Calculated properties

## gaseous Te(NH2)(OtBu), name: amido(tert-butoxo)tellurium
G0W0@ωB97X-D3(BJ)//ωB97X-D3(BJ) results
remark: not checked against measurements
BE of occupied level 14 (levels counted from the highest, degeneracies grouped): 17.8 eV
BE of occupied level 15 (levels counted from the highest, degeneracies grouped): 19.9 eV
BE of occupied level 16 (levels counted from the highest, degeneracies grouped): 22.5 eV
BE of occupied level 17 (levels counted from the highest, degeneracies grouped): 24.9 eV
BE of occupied level 18 (levels counted from the highest, degeneracies grouped): 26.8 eV
BE of occupied level 19 (levels counted from the highest, degeneracies grouped): 30.2 eV

## amorphous In-Ga oxide (In:Ga = 3:1), In atom (with a share of the trapped electrons; neighbours O at 2.13, 2.18, 2.21 and 2.23 Å; nearest metal In at 2.81 Å; 3.61 Å from the defect) at an O vacancy holding one H (charge -1; as H on metal; the missing O was bonded to 4 In; nearest metals In at 2.0 Å, In at 2.3 Å, In at 2.3 Å, In at 2.3 Å and In at 3.6 Å)
HSE06 on r2SCAN geometries results
remark: such values missed their lab check, which had only other elements; a learned potential made the glass; it may ionize in a larger cell; metals trap two of the electrons, and in HSE06 such forms are almost never as stable as charge +1; the sign means little, as η is near 1
¹¹⁵In NQCC (C_Q): 115 MHz
asymmetry parameter η of the electric field gradient tensor: 0.89

## reaction Ti(N(CH3)2)3Cp(g) + 2 H2(g) + 2 SiH4(g) → TiSi2(s) + 3 HCN(g) + 8 CH4(g)
ωB97M(2) with measured sublimation enthalpies and rev-vdW-DF2's formation energy of the solid results
remark: the same calculation in ωB97M-V missed its lab check
reaction enthalpy at 298 K: -2.90 eV

## saddle point for F diffusing into the Si-terminated tetragonal WSi$_{2}$(112) surface, the most weakly bound atom of an adsorbed layer of 4.8 F atoms/nm² (4 per cell), with the others left on the surface, between its most stable site up to 2.15 Å deep and that 2.15 to 4.3 Å deep
rev-vdW-DF2 results
largest shift in a host atom's position caused by all fluorine atoms in the cell: 0.69 Å
energy cost of the host-lattice distortion caused by all F atoms in the cell together: 3.01 eV

## NiCl$_{2}$(10$\bar{1}$4) surface, ligand transfer Cl* + Hdmae → dmae* + HCl (dmae = 2-dimethylaminoethoxide), which hands dmae to a top Ni atom (originally bonded to 5 Cl), 1.44 nm² cell
r2SCAN+rVV10 results
remark: not checked against measurements; the product has a lower form
ΔE$_{rxn}$ (separated reactants → separated products): -0.38 eV
reaction energy of the product desorption step: 0.34 eV

## Ga diffusion along the (10-12)[1-210] symmetric tilt grain boundary in hcp Ru
r²SCAN results
remark: this method missed its lab check
substitutional gallium energy relative to the most stable gallium state there: 0.00 eV
excess energy of the Ga_Ru–V_Ru defect complex over the most favorable Ga state there: 1.26 eV
ΔE$_{int}$ for Ga (interstitial or interstitialcy, relative to the most stable Ga state there): 3.73 eV

## In-Ga-Zn oxide (amorphous, 5:1:6 metal atomic ratio), O atom (neighbours Ga at 1.86 Å (which has 4 O), Zn at 2.03 Å (3 O), In at 2.15 Å (6 O), Zn at 2.45 Å (5 O); 3.5 Å from the defect) at an O vacancy with one H 3.7 Å away (charge -1; as H on metal; the missing O was bonded to 2 In and 2 Zn; the metals nearest to the vacant site are Zn at 1.8 Å, In at 2.0 Å, Zn at 2.3 Å, In at 2.7 Å and In at 3.4 Å)
r²SCAN results
remark: such values missed their lab check; a learned potential made the glass; it may ionize in a larger cell; metals trap two of the electrons, and in HSE06 such forms are almost never as stable as charge +1
¹⁷O quadrupolar coupling constant C_Q: 4.15 MHz
asymmetry parameter η of the electric field gradient tensor: 0.73

## zincite (zinc(II) oxide), Ag–vacancy defect pair (Ag$_\text{Zn}$–V$_\text{O}$), charge 0, spin 1/2, about Cs symmetry, nucleus: O with 4 Zn at 1.94 to 2.00 Å, 4.35 Å from the atom with the most spin, mean of 2 alike
HSE results
remark: this charge is never the stable one
Fermi contact hyperfine coupling a$_{iso}$ of ¹⁷O: -11.1 MHz
electron–nuclear dipolar coupling constant T for ¹⁷O (A∥ = A$_{iso}$ + 2T): -3.95 MHz
¹⁷O quadrupole coupling constant: -0.81 MHz
η$_{Q}$: 0.24
N↑ − N↓ in the atom's Voronoi cell: 0.024 electrons
s-projected spin magnetization within the atom's PAW sphere: 0.001 electrons

## T-phase (P4mm) BaTiO$_{3}$ (001) layer between two grounded Pt (001) contacts, 17 cation planes thick, ending in TiO2, fcc Pt strained to fit the film, abrupt single-domain model, with Sn in place of all the outermost cations at its top interface, polarized toward the top interface, reached by spontaneous reversal from the opposite polarity
TASK on r2SCAN+rVV10 geometries results
remark: the same calculation in HSE06 missed its lab check
electron barrier height for polarization directed away from the interface: 0.64 eV
electron Schottky barrier height with polarization pointing toward the interface: 1.86 eV
hole injection barrier at the electrode from which the polarization points away: 2.01 eV
hole SBH at the interface on the head side of the polarization vector: 0.78 eV

## c-silicon, Ag–H defect pair (Ag$_\text{Si}$–H$_\text{i}$), in its lowest form at each charge
DD-r2SCAN results
relaxation volume (charge state -1, electron reservoir at the VBM): 9.1 Å^3
charge-state -1 relaxation volume, Fermi level pinned to the conduction band edge: 11.8 Å^3
minimum dE_f/dε over defect orientations for biaxial tensile strain in the (001) plane, q = -1, E$_{F}$ at the VBM: -79 meV/%
largest (most positive) strain derivative of the formation energy among defect orientations, (001) biaxial tension, charge state -1, Fermi level at the valence band maximum: -64 meV/%
lowest slope of formation energy vs. tensile strain among defect orientations, uniaxial stress along [110], charge -1, Fermi level at the valence band maximum: -82 meV/%
strain coefficient of the formation energy (tension positive) for uniaxial loading along [110] with free lateral relaxation, most positive over orientations, charge -1, Fermi level at E$_{V}$: 23 meV/%

## fluorinated α-Al$_{2}$O$_{3}$(0001), θ(F) = 10.2 nm⁻², ligand transfer F* + TiCl4 → Cl* + TiFCl3, which hands Cl to a top Al atom (originally bonded to 2 O and 2 F; already with 2 Cl in place of as many F), 1.37 nm² cell
r2SCAN+rVV10 results
remark: the starting surface has a lower form
zero-point vibrational energy correction to the adsorption energy before reaction: 0.03 eV

## N at a regular Si–Si bond near the interface of SiO$_{2}$ on Si$_{0.5}$Ge$_{0.5}$(001) held at the Si lattice constant by strain, 1.6 Å into the Si0.5Ge0.5 from interface 1
TASK results
remark: one site in one model; a metastable level in HSE06; the defect moves or rebonds away from this site; its rebonding leaves an atom further out short of a bond; the same calculation in HSE06 missed its lab check
E(+1/0) − E$_{V}$, with E$_{V}$ of Si$_{0.5}$Ge$_{0.5}$: 0.32 eV

## wurtzite aluminum nitride (space group No. 186), Be–Sc defect pair (Be$_\text{Al}$–Sc$_\text{Al}$), charge +1, spin 1, about C1 symmetry, nucleus: Al with 4 N at 1.87 to 1.90 Å, 1.89 Å from the atom with the most spin
r2SCAN on HSE06 geometries results
e²qQ/h of ²⁷Al: 4.73 MHz
N↑ − N↓ in the atom's Voronoi cell: -0.004 electrons

## migration of the cyclic ligand from Ru(cyclo[CH$_{2}$CHCHCHCHCH])* onto the Al/Ru-terminated RuAl(110) surface, leaving a bare Ru adatom
harmonic transition-state theory on rev-vdW-DF2 results
remark: this method missed its lab check on barriers; an adsorbate's ring lies on the surface, and has nearly left its metal; DFT didn't follow the whole path; further bonds break past the saddle
log10(k$_{1}$/s⁻¹), forward step, T = 200 °C: 0.8
log10(k$_{1}$/s⁻¹), forward step, T = 300 °C: 3.0
log10(k$_{1}$/s⁻¹), forward step, T = 400 °C: 4.5

## freestanding hexagonal BN monolayer with one B atom replaced by Sb and one H atom adsorbed next to it
r2SCAN+rVV10+SOC results
remark: such values missed their lab check
trap level E$_{t}$ − E$_{v}$ (0/+): 1.03 eV
(+1/0) charge transition level relative to the vacuum level: -5.01 eV
acceptor ionization energy (−/0): 3.91 eV
(0/-1) charge transition level relative to the vacuum level: -2.13 eV

## Sb_i in amorphous Si$_{3}$N$_{4}$, charge +2, Fermi level at mid-gap, mean over cells' lowest sites
HSE06 on r2SCAN geometries results
remark: not checked against measurements; a learned potential made the glass; the guest binds to a flaw of the glass in some cells
E$_{sol}$ (ref. free Sb atom): 1.30 eV